First-principles data

At the r2SCAN+rVV10 level, thallium dysprosium actinium telluride (Tl$_3$Dy$_2$AcTe$_6$) [C2/m, no. 12] (remark: 4f levels left out) shows a calculated direct gap E$_g$^dir of 1.62 eV, a calculated band gap with SOC of 0.87 eV and a calculated E$_g$^dir (with SOC) of 1.40 eV.